formula & symmetry & case & functional & near-Fermi-level density of states (DOS, window half-width ≈ 0.4 eV) [states/eV per atom] & spin polarization near the Fermi level [%] & net spin magnetisation per cell [Bohr magnetons] & maximum local spin moment [Bohr magnetons] \\
\hline
Co4Al3Fe & Im-3m & Mo substituting for Fe, 1 in 4 & LDA & 0.653 & 2.55 & 17.88 & 2.659 \\